Crystal & Case & Theory & Remark & Result \\
\hline
a-InGaZnO$_{4}$ model prepared by cooling at 270 K/ps & In atom (bonded to 5 O at 2.00 to 2.48 Å), sample 6, generated by quenching, no defect introduced & r2SCAN with semicore states & such values missed their lab check, which had only other elements; a learned potential made the glass & quadrupole coupling C_Q of ¹¹⁵In 384 MHz \\
amorphous indium gallium zinc oxide with an atomic ratio of In:Ga:Zn = 2:1:1 & In atom (bonded to 6 O; 3.91 Å from the defect) at an O vacancy (charge 0; the missing O was bonded to 2 In and 2 Zn; nearest metals Zn at 1.6 Å, In at 1.9 Å, In at 2.2 Å, Zn at 2.4 Å and In at 3.5 Å) & HSE06 on r2SCAN geometries & such values missed their lab check, which had only other elements; a learned potential made the glass; the sign means little, as η is near 1 & quadrupole coupling C_Q of ¹¹⁵In -240 MHz \\
non-crystalline In$_{2}$O$_{3}$ & In atom (neighbours O at 2.02, 2.08, 2.12, 2.20 and 2.24 Å; nearest metal In at 3.22 Å; 2.21 Å from the defect) at an O vacancy (charge +2; the missing O was bonded to 3 In; nearest metals In at 2.2 Å, In at 2.4 Å, In at 2.6 Å, In at 3.2 Å and In at 3.6 Å) & r2SCAN & such values missed their lab check, which had only other elements; a learned potential made the glass & quadrupole coupling C_Q of ¹¹⁵In -262 MHz; field-gradient asymmetry η 0.60 \\
amorphous indium gallium zinc oxide with an atomic ratio of In:Ga:Zn = 4:1:1 & In atom (bonded to 5 O and 1 H; to 5 O without the defect; 2.10 Å from the defect) at an O vacancy holding two H (charge 0; as two H on metals; the missing O was bonded to 3 In and 1 Zn; nearest metals In at 2.1 Å, In at 2.1 Å, In at 2.1 Å, In at 3.3 Å and In at 3.8 Å) & HSE06 on r2SCAN geometries & such values missed their lab check, which had only other elements; a learned potential made the glass; includes a lasting rearrangement of the glass & quadrupole coupling C_Q of ¹¹⁵In -127 MHz \\
amorphous In-Ga-Zn oxide (In:Ga:Zn = 10:1:1) & In atom (bonded to 6 O at 2.05 to 2.43 Å), defect-free, quenched sample 4 & r2SCAN with semicore states & such values missed their lab check, which had only other elements; a learned potential made the glass & quadrupole coupling C_Q of ¹¹⁵In -353 MHz \\
amorphous indium gallium zinc oxide with an atomic ratio of In:Ga:Zn = 4:2:3 & In atom (bonded to 5 O; 3.35 Å from the defect) at an O vacancy (charge +2; the missing O was bonded to 1 In, 1 Ga and 1 Zn; nearest metals Zn at 2.2 Å, In at 2.2 Å, Ga at 2.3 Å, Zn at 3.3 Å and In at 3.4 Å) & LAK on r2SCAN geometries & such values missed their lab check, which had only other elements; a learned potential made the glass & quadrupole coupling C_Q of ¹¹⁵In 155 MHz \\